DFT results

We ran r2SCAN+rVV10 on Cr1 K3 Sc2 Se6 (C2/m, no. 12) and found that its energy above hull is 19 meV/atom, its cohesive energy is 4.22 eV/atom and its density is 4.08 g/cm³.

When As1 In3 S2 (Immm, no. 71) is calculated with r2SCAN, the wavelength (dip in reflectance) is 590 nm and the reflectance (dip in reflectance) is 21 %.

We ran r2SCAN on Ce5 P6 Y1 (C2/m, no. 12) and found that its formation energy is -1.78 eV per atom.

We ran r2SCAN on B2 Fe3 Ta1 (P6/mmm, no. 191) and found that its reflectance (450 nm) is 53 %, its reflectance (550 nm) is 52 %, its reflectance (633 nm) is 53 % and its reflectance (650 nm) is 55 %.

When Cu3Mn3S8 (R-3m) is calculated with r2SCAN (remark: metallic, and in good metals electrons carry most of the heat), the bulk over shear modulus is 2.51, the longitudinal sound speed is 5.51 km/s, the transverse sound speed is 2.81 km/s, the mean sound speed is 3.15 km/s, the Debye temperature is 366 K and the minimum lattice thermal conductivity is 0.94 W/(m K).

We ran r2SCAN on Al2 Mn1 Ni2 Pt2 Ti1 (P-4m2, no. 115) and found that its elastic constant (C11) is 294 GPa, its elastic constant (C12) is 108 GPa, its elastic constant (C13) is 140 GPa, its elastic constant (C33) is 238 GPa, its elastic constant (C44) is 67.9 GPa and its elastic constant (C66) is 0.7 GPa.

When Bi16 O25 (I-42m, no. 121) is calculated with r2SCAN, the net spin moment (with spin-orbit coupling) is 1.99 μB per formula unit.

When In3 Pd4 Zr2 (P-3m1, no. 164) is calculated with r2SCAN, the states at the Fermi level per eV per atom of its element (Zr 4d) is 0.97, the states at the Fermi level per eV per atom of its element (Pd 4d) is 0.26, the states at the Fermi level per eV per atom of its element (In 5s) is 0.038 and the states at the Fermi level per eV per atom of its element (In 5p) is 0.25.

When rubidium zinc phosphate (P2_1, no. 4) is calculated with r2SCAN, the electrons per atom (filled shells, O 2p) is 5.2 and the band centre from the valence band top (filled shells, O 2p) is -2.73 eV.

When usovite-type Ba2CaCuCr2F14 is calculated with r2SCAN+U, the hole mass (along a) is 44 m_e and the hole mass (along b) is 46 m_e.

When Np1 Rb4 S8 Y3 (R-3m, no. 166) is calculated with r2SCAN+rVV10, the energy above hull is 2 meV/atom, the cohesive energy is 4.98 eV/atom, the density is 4.17 g/cm³ and the formation energy with spin-orbit coupling is -2.100 eV/atom.

When Cu1 O15 V6 (P-1, no. 2) is calculated with r2SCAN+U, the mean Bader basin volume (Cu) is 12.6 Å³, the mean Bader basin volume (V) is 6.8 Å³ and the mean Bader basin volume (O) is 13.7 Å³.

When Na1 S4 Sr1 V1 (P2_1/m, no. 11) is calculated with r2SCAN, the electron effective mass is 1.40 electron masses.

When Mg2Rh5InSi2 (P4/mbm) is calculated with r2SCAN, the permittivity at 633 nm (ε1) is -3.8 and the permittivity at 633 nm (ε2) is 17.

When Ba4 Cu2 Hg1 O10 Tl2 (I4/mmm, no. 139) is calculated with r2SCAN+U, the mean Bader basin volume (Tl) is 19.3 Å³, the mean Bader basin volume (Ba) is 23.3 Å³, the mean Bader basin volume (Cu) is 10.0 Å³, the mean Bader basin volume (Hg) is 31.9 Å³ and the mean Bader basin volume (O) is 14.0 Å³.

When La4 S22 Y11 (C2/m, no. 12) is calculated with r2SCAN, the elastic constant (C46) is -4.7 GPa.